With transition-state theory on r2SCAN+rVV10, we obtain for Au/Au(1 ML)/Ru(0001) with the overlayer pseudomorphic, single adatom (remark: not checked against measurements; the added element's arrangement is assumed; only a scale, as the barrier is under 3 kT) a per-path rate constant for hopping in the lowest-barrier direction at 100 °C of 7.4e+10 s⁻¹, a per-path rate constant for hopping in the lowest-barrier direction at 250 °C of 1.6e+11 s⁻¹ and a per-path rate constant for hopping in the lowest-barrier direction at 400 °C of 2.4e+11 s⁻¹. Calculations on a pair made of a Ge dopant on an Al site and an O interstitial (Ge(Al)–O(i)) in α-Al2O3 in R-3c (charge -1, atom: Al with 7 O at 1.85 to 2.20 Å, 2.1 Å from the defect) with PBEsol ΔSCF on r2SCAN geometries (remark: such values missed their lab check, which had only other elements) yield a ΔBE(Al 2p) vs. defect-free bulk of -0.12 eV.